DFT results

hexagonal Zr5Os3O (space group #193) by r2SCAN → ρ 11.26 g/cm³, atomization energy per atom 7.14 eV/atom, DOS(E_F) 0.898 per eV per atom